Simulation summary

monoclinic zirconia (P2_1/c), N_O–N_O pair, +1 charge state, spin-1/2, at O sites with 3 and 3 Zr neighbors at average distances of 2.09 and 2.09 Å respectively, near-C1 symmetry | DD-PBE0 on HSE06 geometries | total spin-up minus spin-down population of the N atoms 0.82 electrons | total spin-up minus spin-down population of the O atoms 0.08 electrons | total spin-up minus spin-down population of the Zr atoms 0.10 electrons